First-principles data

Calculations on Ga4Se3S (P3m1, trigonal) (+2.4% shear, axes [11-20] and [0001]) with LDA yield a CBM effective mass of 0.14 m0.